Computed values

| Crystal | Case | Method | Shortest distance from the molecule's Hf to the surface's Ni [Å] | Shortest distance from the molecule's Cl to the surface's Al [Å] | Shortest distance from the molecule's Hf to the surface's Al [Å] | Elongation of the molecule's most stretched Hf-Cl bond on adsorption [%] | Net Bader charge of the adsorbed molecule [e] |
|---|---|---|---|---|---|---|---|
| bare NiAl(110) | HfCl4 adsorbed, 0.92 nm² cell | r2SCAN+rVV10 | 2.38 | 2.58 | 3.25 | 7 | -0.82 |